Task: estimate the DFT-PBEsol result for wurtzite GaN with Gd on 16.7% of the cation sites ((0001) film at -1% biaxial strain, one quasi-random Ga40Gd8N48 cell, uniform polarization reversal through the layered hexagonal structure).
Answer: spontaneous polarization (half the charge switched along c) 125.2 μC/cm²

Task: estimate the DFT-HSE06 result for Ag on Zn's site in wurtzite ZnO in P63mc (charge 0, spin 1/2, about C3v symmetry, nucleus: Ag with 4 O at 2.08 to 2.21 Å, part of the defect and with the most spin).
Answer: net spin on the atom (in its Voronoi cell) 0.454 electrons, net s spin on the atom (in its PAW sphere) -0.005 electrons, net p spin on the atom (in its PAW sphere) 0.006 electrons, net d spin on the atom (in its PAW sphere) 0.432 electrons and net f spin on the atom (in its PAW sphere) 0.001 electrons

Task: estimate the r²SCAN molecular dynamics result for the recoil ejection of Si(NH2) from the surface of Si(100)-(2×1), with one NH2 and one H on each dimer, and every NH2 on the same side of the row (single trajectory, recoil energy 8.5 eV, whole Si(NH₂) group kicked along the outward surface normal, 3 Si–Si bonds to the surface, group's Si atom 2.25 Å below the topmost atom, 1.18 nm² cell, 0 K).
Answer: largest displacement in the slab (as the Si(NH2) comes clear) 1.05 Å

Task: estimate the ωB97M-V//r²SCAN+rVV10 result for the reaction C4H11N* → C4H8 + H2N* + H* at a full inhibitor layer of butylamine (bound by BuNH2 → C4H11N*; 1.7 per nm²) on amorphous Si3N4 with 4.3 NH2 and 4.3 NH per nm² (1.16 nm² cell) (remark: r2SCAN+rVV10 missed its lab check on layers' densities and losses; its edge-sharing tetrahedra may be unusually reactive; one patch of a glass that a learned potential made; other bonds change too; the initial surface has a lower form; the slab has a lower form).
Answer: activation barrier 1.32 eV, reaction energy (to the adsorbed products) -0.67 eV and reaction energy (to the separated products) -0.14 eV

Task: estimate the transition-state theory on HSE06-D3(BJ)//r²SCAN+rVV10 result for the reaction O-SiH2I* + H2O → O-SiH2(OH)* + HI (co-reactant's ligand exchange; following O-H* + SiH2I2 → O-SiH2I* + HI; the grafted Si is bonded to one O of the surface) on amorphous InGaZnO₄ with 6.9 OH/nm² (in-plane supercell area 1.16 nm²) (remark: r2SCAN+rVV10 missed its lab check on barriers; a higher saddle may lie on the way; a lower path may exist; one patch of a glass that a learned potential made; the products lie above the transition state).
Answer: log10 of the rate of crossing the barrier in s⁻¹ (from the gas at 1 Torr, per free site, 200 °C) 0.3, log10 of the rate of crossing the barrier in s⁻¹ (from the gas at 1 Torr, per free site, 300 °C) 0.4, log10 of the rate of crossing the barrier in s⁻¹ (from the gas at 1 Torr, per free site, 400 °C) 0.5, log10 of the rate constant of crossing the barrier in s⁻¹ (from an intermediate, 100 °C) 1.0, log10 of the rate constant of crossing the barrier in s⁻¹ (from an intermediate, 200 °C) 3.7 and log10 of the rate constant of crossing the barrier in s⁻¹ (from an intermediate, 300 °C) 5.4

Q: What does PBE0-D3(BJ)//ωB97X-D3(BJ) give for the SiH₂Cl₂···HN(CH₃)₂ precursor complex on the gas-phase protolysis pathway to SiH₂ClN(CH₃)₂ + HCl (multiplicity = 1) (remark: not checked against measurements)?
A: The enthalpy at 298 K relative to the separated reactants is -39.3 kJ/mol.

Task: estimate the HSE06 ΔSCF on r²SCAN+rVV10 geometries result for a surface O atom (bonded to Si, and to Ta of the adsorbate; 1.1 Å below the adsorbate-free surface's top heavy atom) beside reacted TaCl5 (inserted into a surface Si-O bond) on dried a-SiO₂ with strained, exposed Si atoms and 1.4 free OH groups per nm² (at a coverage of 0.69/nm²) (remark: its lab check passed, but had no case like this; one small patch, and a learned potential made the glass; the surface is metastable, as it has a lower form; other products may be lower).
Answer: core-level O 1s binding energy (from the vacuum level of the adsorbate-free surface, calibrated to one measured line) 537.21 eV and core-level O 1s binding-energy shift (relative to the substrate's own line) -0.95 eV

Q: What does one-shot HSE06 on r²SCAN+rVV10 orbitals and geometries give for a freestanding ZrO₂ membrane with (100) faces and 2 cation layers, derived from the centrosymmetric Pbcn polymorph (Miller indices referred to a 5.0 × 5.6 × 5.2 Å cell, clean surface) (remark: not checked against measurements; the Pbcn crystal isn't quite a minimum; the film left that phase as it relaxed, and what it became depends on the search)?
A: The excess energy per surface area (mean of both faces, relative to the crystal) is 1.100 J/m² and the energy relative to the bulk monoclinic (P21/c) phase is 1107.4 meV per cation.

Q: What does transition-state theory on HSE06-D3(BJ)//r²SCAN+rVV10 give for the reaction aniline → NHPh* + H* (by N-H scission) on amorphous HfO₂ with no terminating surface groups (1.19 nm² slab cell, gas phase at 10 Pa) (remark: r2SCAN+rVV10 missed its lab check on sticking probabilities; one patch of a glass that a learned potential made)?
A: The Arrhenius activation energy of the reaction from the adsorbed state (250 °C) is 0.52 eV, the log10 of the rate constant of the reaction from the adsorbed state in s⁻¹ (250 °C) is 8.1, the log10 of the reverse rate constant in s⁻¹ (250 °C) is 8.4 and the log10 of the forward rate per site in s⁻¹, ignoring the reverse reaction (250 °C) is 4.4.

Task: estimate the DFT (LDA) result for a 3-layer stack of MoSi2N4 in AbBcBbA CaAbAaC AcCbCcA stacking (stacking order: bottom → top, anions: uppercase) (remark: not checked against measurements).
Answer: lattice constant (fixed at the lone layer's) 2.878 Å, electrostatic potential step (vacuum above minus below) -135.5 mV and out-of-plane 2D polarization (positive upward) -1.200 pC/m

Task: estimate the DFT-r2SCAN result for polar orthorhombic (Pca21) HfO2 with Pr on 12.5% of the cation sites and compensating vacancies on 3.12% of the O sites (stress-free, one quasi-random Hf28Pr4O62 cell) (remark: not checked against measurements; the polar phase is strongly distorted).
Answer: mean optical permittivity 4.62

Task: estimate the r²SCAN+rVV10 with HSE06 band edges result for a B-for-Mo substitution in 3R-MoS₂ (optimal growth conditions for doping, B at -0.75 eV and Mo at -2.38 eV on a chemical-potential scale where the pure elements are 0) (remark: an unsure finite-size correction; not checked against measurements).
Answer: formation energy with Fermi level at valence band top (charge -3) 6.69 eV

Q: What does scalar-relativistic CCSD(T) give for a pair of neutral N and Tl atoms in vacuum (lowest state identified, atoms colliding head-on, vs. initial relative kinetic energy) (remark: not checked against measurements)?
A: The distance of closest approach (at 300 eV) is 0.693 Å, the distance of closest approach (at 1000 eV) is 0.4834 Å and the distance of closest approach (at 3000 eV) is 0.3229 Å.

Q: What does optB88-vdW//rev-vdW-DF2 give for the surface reaction CHCH₂CH₂C_ads → CCH₂CH₂C_ads + H_ads on single-crystal Ru(0001) (remark: not checked against measurements)?
A: The reaction energy (each species adsorbed separately) is -0.43 eV.

Q: What does transition-state theory on PBE0-D3(BJ) on r²SCAN+rVV10 geometries give for one HF molecule in amorphous SiO2 with one OH group to six Si (modelled as Si36O75H6) (remark: not checked against measurements; the glass is a bond-switching model; uncertain by an order of magnitude or more; a real film may be far more permeable; in some cells a lower path may be missing)?
A: The log10 of the permeability in mol/(m s Pa) (dilute gas, 200 °C, median over 5 cells) is -16.7 and the log10 of the permeability in mol/(m s Pa) (dilute gas, 400 °C, median over 5 cells) is -16.2.

Task: estimate the scalar-relativistic r²SCAN result for a pair of neutral Sc and Sr atoms in vacuum (best candidate found for the electronic ground state).
Answer: highest occupied orbital energy (1.2 Å apart) -3.39 eV, highest occupied orbital energy (1.3 Å apart) -3.32 eV, highest occupied orbital energy (1.4 Å apart) -3.01 eV, highest occupied orbital energy (1.5 Å apart) -2.64 eV, highest occupied orbital energy (1.6 Å apart) -2.38 eV and highest occupied orbital energy (1.8 Å apart) -2.16 eV

Task: estimate the a mean-field microkinetic model on r²SCAN+rVV10//rev-vdW-DF2 (worse than guessing on published processes) result for MoF₆/SiH₄/H₂ thermal ALD of Mo₃Si (dosed in that order) on Si-terminated Mo₃Si(110) (doses: 10 Pa for 2 s then 100 Pa for 10 s then 100 Pa for 10 s, with 5 s purges) (remark: this model missed its lab check; some by-products' volatility is assumed; saturation is unsure, as dense layers rebuild the surface; no growth of Mo3Si; that may be false, as this functional puts deposition too far uphill).
Answer: net Mo growth per cycle (100 °C) 0.14 atoms/nm² and net Si growth per cycle (100 °C) 0.27 atoms/nm²

Task: estimate the transition-state theory on HSE06-D3(BJ)//r²SCAN+rVV10 with a CCSD(T) cluster correction result for the reaction SiH3CH3(g) → SiH2CH3* + H* (dissociative adsorption; SiH2CH3 goes to the Ge atom and H to the Si atom) at two bonded surface atoms (bare Si and bare Ge) on otherwise hydrogen-terminated Si(110) surface (in-plane supercell area 1.25 nm²) (remark: r2SCAN+rVV10 missed its lab check on barriers).
Answer: log10 of the rate of crossing the barrier in s⁻¹ (from the gas at 1 Torr, per free site, 400 °C) 0.3, log10 of the rate of crossing the barrier in s⁻¹ (from the gas at 1 Torr, per free site, 600 °C) 0.6, log10 of the rate of crossing the barrier in s⁻¹ (from the gas at 1 Torr, per free site, 800 °C) 0.9, log10 of the rate of crossing the barrier in s⁻¹ (from the gas at 1 Torr, per free site, 1000 °C) 1.1, log10 of the rate constant of crossing the barrier in s⁻¹ (from the adsorbed state, 400 °C) 8.1 and log10 of the rate constant of crossing the barrier in s⁻¹ (from the adsorbed state, 600 °C) 9.1

Q: What does DFT-r2SCAN give for an O atom (bonded to 4 Ga at 1.87 to 2.32 Å) in amorphous Ga2O3 (defect-free, quenched sample 4) (remark: such values missed their lab check; a learned potential made the glass)?
A: The quadrupole coupling C_Q of ¹⁷O is 3.70 MHz and the field-gradient asymmetry η is 0.89.

Q: What does ωB97M-V//ωB97X-D3(BJ) give for the gas-phase dissociative electron attachment e⁻ + C2H → C2 + H⁻ (parent molecule: ethynyl radical) (remark: not checked against measurements)?
A: The thermochemical threshold energy at 0 K is 4.18 eV.

Q: What does ωB97M-V//ωB97X-D3(BJ) give for the gas-phase dissociation OsMe2⁺ → OsMe⁺ + CH3 (remark: not checked against measurements)?
A: The dissociation energy at 0 K is 3.04 eV.

Task: estimate the PBEsol (partly with r²SCAN force constants) + T-matrix and Boltzmann transport result for As on N's site in wurtzite GaN in P63mc (charge +1, 1 unpaired electron, no free-carrier scattering, 1e20 defects/cm³) (remark: the same calculation in r2SCAN missed its lab check on dopants that give free carriers; the defect's scattering is probably a little low; leaves out scattering by the defect's spin or reorientation; rough, as its electronic state depends on the k-points; sensitive to a small gap between the defect's levels).
Answer: mean phonon-defect scattering rate from the force-constant change alone (1 THz) 0.25 ns⁻¹, mean phonon-defect scattering rate from the force-constant change alone (1.5 THz) 1.4 ns⁻¹, mean phonon-defect scattering rate from the force-constant change alone (2 THz) 5.0 ns⁻¹, mean phonon-defect scattering rate from the force-constant change alone (3 THz) 44 ns⁻¹, mean phonon-defect scattering rate from the force-constant change alone (4 THz) 120 ns⁻¹ and mean phonon-defect scattering rate from the force-constant change alone (6 THz) 69 ns⁻¹

Q: What does DFT (LDA) give for the 8-formula-unit perovskite CaTiO₃ cell containing 2 N in place of O and 1 vacant O site (minimum-energy configuration among those sampled, fully optimized, P1 symmetry, a ≤ b ≤ c in pseudocubic notation) (remark: not checked against measurements; the cell is polar, so this may be a frozen ferroelectric's response; includes local shifts around the defects)?
A: The ionic polarization from formal charges is 5.0 μC/cm².

Q: What does DFT-r2SCAN give for interstitial hydrogen in amorphous indium zinc oxide (In:Zn = 1:2) (charge state -1, H forms a hydroxyl on an O with one Zn (1.99 Å) and two In neighbours (2.23, 2.35 Å), nearest other O 1.8 Å from H) (remark: a learned potential made the glass; this method's wavenumbers just missed their lab check)?
A: The harmonic O-H stretch wavenumber is 3372 cm-1, the O-H bond length is 0.980 Å and the Bader charge of H is 0.58 e.

Q: What does ωB97M-V//ωB97X-D3(BJ) give for gaseous Ta(NtBu)H2 (name: (tert-butylimido)dihydridotantalum) (remark: a ground state's spin is unsure; spin-contaminated)?
A: The change in the anion's energy on relaxing from the neutral's geometry is -0.23 eV.

Task: estimate the DFT-PBEsol result for La1 Ru1 Si3 in I4mm, No. 107 (cell and coordinates from the r²SCAN meta-GGA).
Answer: ballistic conductance per area (across the (001) plane) 0.531 ×10¹⁵ S/m², ballistic conductance per area (across the (100) plane) 0.392 ×10¹⁵ S/m², ballistic conductance per area (across the (110) plane) 0.378 ×10¹⁵ S/m², ballistic conductance per area (across the (101) plane) 0.420 ×10¹⁵ S/m² and ballistic conductance per area (across the (111) plane) 0.396 ×10¹⁵ S/m²

Q: What does rev-vdW-DF2 give for CCC on the (321) surface of molybdenum (remark: this method missed its lab check)?
A: The formation energy (against CH4(g) and H2(g)) is 3.08 eV.

Task: estimate the CCSD(T)//ωB97X-D3(BJ) result for the gas-phase dissociative electron attachment e⁻ + AlMe2(NH2) → AlMe2⁻ + NH2 (remark: not checked against measurements).
Answer: thermochemical threshold energy at 0 K 3.73 eV

Task: estimate the RPBE ΔSCF on r²SCAN+rVV10 geometries result for a surface Rh atom (bonded to H and 9 Rh; level with the adsorbate-free surface's top heavy atom; one of 6 alike) beside reacted SiH3Cl (split into ClSi (on Rh) and 3 × H (on Rh)) on bare (111)-oriented rhodium surface (at a coverage of 1.01/nm²) (remark: its lab check passed, but had no case like this; other products may be lower).
Answer: core-level Rh 3d5/2 binding energy (from the Fermi level, calibrated to one measured line) 306.83 eV and core-level Rh 3d5/2 binding-energy shift (relative to the substrate's own line) -0.39 eV

Q: What does r²SCAN+rVV10 give for Co_3/W₂N(001), tetragonal β-Mo₂N prototype, unterminated (minimum-energy geometry found, adsorbate–surface reaction allowed) (remark: this method missed its lab check; it reacts with the surface, and a lower structure may well be missing; the slab's magnetism may be an artefact; its magnetic state differs between methods; the surface is metastable, as it has a lower form; the reference is hcp Co, though this method puts fcc lower)?
A: The energy per atom relative to the bulk metal is -0.24 eV.

Task: estimate the DFT-HSE06 result for an O vacancy (charge +1; the missing O was bonded to 3 In; nearest metals In at 1.8 Å, In at 2.0 Å, In at 2.2 Å, In at 3.6 Å and In at 3.6 Å) in a-In-Zn-O (cation ratio In:Zn = 5:1) (remark: not checked against measurements; a learned potential made the glass).
Answer: energy relative to the mean of the two neighbouring charge states (positive if this form is never stable) 0.65 eV

Q: What does rev-vdW-DF2 give for the surface reaction CHCHCHO_ads → CCHCHO_ads + H_ads on single-crystal Cu(111) (remark: not checked against measurements)?
A: The reaction energy (each species adsorbed separately) is 0.35 eV.